Calculated properties

formula & space group & case & theory & remark & result \\
\hline
B3PAsSb & P3m1 & -2.25% biaxial strain in the (0001) plane & GGA-PBEsol & without LO-TO splitting & highest-frequency Γ mode without LO–TO splitting 796 cm⁻¹ \\
NbNiIrPt & Pmmm & - & HSE06 & - & E_f -0.56 eV per atom \\